First-principles data

aluminium arsenate (#152) by hybrid DFT (HSE06) => least vertical distance from the electrons' band to the next, near its edge, in HSE06, up to 5 eV 1.17 eV
CaGe(BO3)2 (#148) by hybrid DFT (HSE06) => least vertical distance from the electrons' band to the next, near its edge, in HSE06, up to 5 eV 2.16 eV